InGaZnO4 in a low-density amorphous state at 5.24 g/cm³, In atom (bonded to 5 O; 3.63 Å from the defect) at interstitial H (charge -1; as H on metal; nearest metals Zn at 1.7 Å, Zn at 1.8 Å, Ga at 3.3 Å, In at 3.5 Å and In at 3.6 Å); r2SCAN (remark: not checked against measurements; a learned potential made the glass; usually not the lowest form at this charge; includes a lasting rearrangement of the glass; without the cell's charged background, about 0.2 eV higher per unit of positive charge; with the core hole its sign may differ); initial-state In 1s binding-energy shift (relative to its element's mean in the defect-free film): 0.80 eV; initial-state In 1s binding-energy shift (relative to the same atom without the defect): 0.78 eV